Calculated properties

[HISS] near-interfacial V_O (F added) in Si₄O₅N₂/Si(001), depth in a-Si₄O₅N₂ = 4.7 Å, relative to interface 1 (remark: one site in one model; shallow levels aren't counted; its depth differs with its charge): stable charge with the Fermi level at the VBM of Si = 1 e, stable charge with the Fermi level at the CBM of Si = 0.00 e
[LAK ΔSCF on r²SCAN geometries] amorphous In-Ga oxide (In:Ga = 2:1), Ga atom (neighbours O at 1.90, 1.90, 1.90 and 1.95 Å; H at 1.72 Å; nearest metal Ga at 2.98 Å; 1.72 Å from the defect) at interstitial H (charge -1; as H on metal; nearest metals Ga at 1.7 Å, In at 1.9 Å, In at 2.9 Å, In at 3.2 Å and Ga at 3.6 Å) (remark: not checked against measurements; a learned potential made the glass; usually not the lowest form at this charge; without the cell's charged background, about 0.2 eV higher per unit of positive charge): core-level Ga 2p binding-energy shift (relative to its element's mean in the defect-free film) = -0.06 eV
[r²SCAN+rVV10//rev-vdW-DF2] OCHCC(O)O* dissociation to CHCC(O)O* + O* at the (100) surface of iridium (remark: not checked against measurements): reaction energy (each species adsorbed separately) = 0.35 eV
[r²SCAN + one-dimensional multiphonon theory with HSE06 coupling] monoclinic gallia, Sb at the Ga position, at the Ga site with 6 O neighbors (average distance 2.00 Å), spin moment 1 μB in the +1 charge state and 0 μB in the 0 charge state (remark: one charge is never the lowest (negative U); the host also self-traps holes; other routes probably dominate; such values missed their lab check badly, and real capture can be far faster): direct multiphonon capture cross-section at 300 K (hole capture at charge 0) = 3.8e-21 cm²
[DLPNO-CCSD(T)/CBS//B3LYP-D4 plus ωB97M-V/SMD solvation] F⁻ attack on Si(SiH₃)₃–H (molecular model of silicon) in water with rupture of the Si–H bond, 1 extra explicit H2O, 1 M etchant, associative mechanism (remark: this method missed its lab check; the change with temperature is unreliable; with so few waters the barrier may be far off): log10 of the Eyring rate per bond in s⁻¹ (80 °C, 1 mol/L of etchant) = 0.3
[DD-RSH-CAM] Zn4SeS3 [P-43m], Ge on S's site, an ordered alloy (remark: a further charge may be stable): highest stable charge = 4 e, lowest stable charge = -2 e
[PBEsol] Q³ α-cristobalite SiO₂(101) surface (4.9 SiOH nm⁻²), band of the bend of OH bonded to Si (mixed with the Si-O stretch of OH bonded to Si; the 2nd highest in wavenumber of 3 such; one mode per cell) at the reacting site before the step Zr-O-H* + HfCl4 → Zr-O-HfCl3* + HCl (earlier: ZrCl4 binds at O-H and loses Cl as HCl, then H2O replaces the grafted group's Cl with OH, releasing HCl (three times)), cell area 1.6 nm² (remark: not checked against measurements): infrared intensity (per cell, field normal to the surface) = 1.0 km/mol
[binary-encounter-Bethe (BEB) theory on G0W0 levels//ωB97X-D3(BJ)] gaseous SnMe3(NHtBu), name: (tert-butylamido)trimethyltin (remark: not checked against measurements): total electron-impact ionization cross section at 70 eV = 28.7 Å², total electron-impact ionization cross section at 100 eV = 27.5 Å², total electron-impact ionization cross section at 200 eV = 21.4 Å², total electron-impact ionization cross section at 500 eV = 12.3 Å², total electron-impact ionization cross section at 1000 eV = 7.39 Å²
[LAK ΔSCF on r²SCAN geometries] amorphous mixed oxide of indium, gallium and zinc in the atomic proportions 5:1:6, metal with a share of the trapped electrons at interstitial H (charge -1; with two electrons trapped on metals) (remark: not checked against measurements; a learned potential made the glass; without the cell's charged background, about 0.2 eV higher per unit of positive charge; most sites may ionize in a larger cell; some sites aren't minima in HSE06; most sites include a lasting rearrangement of the glass; most sites are probably less stable than at charge +1): core-level In 3d binding-energy shift (relative to its element's mean in the defect-free film, mean over 34 sites where that is In) = -0.45 eV, core-level In 3d binding-energy shift (relative to its element's mean in the defect-free film, lowest of 34 sites where that is In) = -0.79 eV, core-level In 3d binding-energy shift (relative to its element's mean in the defect-free film, highest of 34 sites where that is In) = -0.10 eV, core-level In 3d binding-energy shift (relative to its element's mean in the defect-free film, mean over the 13 sites where it's bonded to 3 O) = -0.43 eV, core-level In 3d binding-energy shift (relative to its element's mean in the defect-free film, mean over the 15 sites where it's bonded to 4 O) = -0.43 eV, core-level In 3d binding-energy shift (relative to its element's mean in the defect-free film, mean over the 6 sites where it's bonded to 5 O) = -0.53 eV
[rev-vdW-DF2] adsorbate-free InP(110), band of the In-Cl stretch of Cl bonded to In (one mode per cell) at the reacting site after the step MoO2Cl2 → MoO2Cl* + Cl*, cell area 1.5 nm² (remark: the product may have lower forms): mean length of the stretching bonds = 2.398 Å
[PBE0-D3(BJ)/SMD//B3LYP-D4 with 12 explicit outer waters] aqueous deprotonation reaction [Au(SO₄)(H₂O)₃]⁺ → [Au(SO₄)(OH)(H₂O)₂] + H⁺, ligand, in any protonation state: sulfate (remark: the same calculation in ωB97M-V/SMD missed its lab check; the method's mean absolute error on like measurements is 2.2 log units): pKa at 25 °C = -1.6
[HSE06 ΔSCF on r²SCAN+rVV10 geometries] fluorinated m-HfO₂(-111) slab with 18.3 F atoms per nm² of surface, C atom (bonded to O and Co; C-O 1.18 Å, C-Co 1.67 Å) of intact adsorbed CoCp(CO)2, areal coverage of 0.76 per square nanometer (remark: its lab check passed, but had no case like this; the surface is metastable, as it has a lower form; a bond of the surface opens; less sure, as electrons probably drifted into a level that the hole pulls down): core-level C 1s binding energy (from the vacuum level of the adsorbate-free surface, calibrated to one measured line) = 293.46 eV